| crystal | symmetry | case | theory | remark | result |
|---|---|---|---|---|---|
| 3C-SiC | - | point defect Y_{Si}, defect charge -1, concentration 1e20 cm⁻³, carrier-phonon scattering not included | PBEsol (partly with r2SCAN force constants) + T-matrix and Boltzmann transport | the same calculation in r2SCAN missed its lab check on dopants that give free carriers; the defect's scattering is probably a little low; may not be converged in the phonon mesh; from a small supercell, whose images affect the defect strongly | κL (300 K, defect IFC perturbation only) 229 W m⁻¹ K⁻¹ |
| pair of neutral Zn and Pd atoms in vacuum | - | lowest potential curve found, separated-atom asymptote set to zero | scalar-relativistic MP2 | not checked against measurements | V(r = 0.6 Å) 1095.9 eV; V(r = 0.7 Å) 614.5 eV; V(r = 0.8 Å) 368.5 eV; V(r = 0.9 Å) 229.7 eV; V(r = 1 Å) 145.4 eV; V(r = 1.1 Å) 92.66 eV |
| amorphous In-Ga oxide (In:Ga = 1:1) | - | 12 non-hydroxyl O atoms (those within 4 Å of the defect) at interstitial H (charge -1; as a hydroxyl; nearest metals In at 2.4 Å, In at 2.5 Å, Ga at 2.8 Å, In at 2.9 Å and In at 3.0 Å) | r2SCAN | not checked against measurements; a learned potential made the glass; it may ionize in a larger cell; metals trap two of the electrons, and in HSE06 such forms are almost never as stable as charge +1; includes a lasting rearrangement of the glass; without the cell's charged background, about 0.2 eV higher per unit of positive charge | average O 1s XPS binding-energy shift (initial-state approximation, referenced to the same atoms without the defect) -0.15 eV |
| ZnInGaO4 | R3m, rhombohedral | point defect Fe_{Zn}, modeled as ordered, defect of charge +2 with 4 unpaired spins, ignoring phonon scattering by free carriers, mean over all directions | PBEsol (partly with r2SCAN force constants) + T-matrix and Boltzmann transport | the same calculation in r2SCAN missed its lab check on dopants that give free carriers; the defect's scattering is probably a little low; leaves out scattering by the defect's spin or reorientation; the real, disordered material conducts heat much less well | lattice heat conductivity for 1 × 10¹⁷ defects per cubic centimetre at room temperature 23.2 W m⁻¹ K⁻¹; lattice thermal conductivity κL (300 K, 1e18 defects/cm³) 23.1 W m⁻¹ K⁻¹; lattice heat conductivity for 1 × 10¹⁹ defects per cubic centimeter at room temperature 22.5 W m⁻¹ K⁻¹; κL at room temperature with 1 × 10²⁰ defects/cm³ 19.0 W m⁻¹ K⁻¹; 300 K lattice thermal conductivity at a defect density of 1E21 cm-3 11.3 W m⁻¹ K⁻¹ |